First-principles data

r2SCAN predicts that SrZn$_2$F$_6$ (C2/m) has a r2SCAN gap without SOC of 5.18 eV. r2SCAN gives cesium hexahydroperoxostannate (P$\bar{3}$) a r2SCAN gap without SOC of 3.51 eV.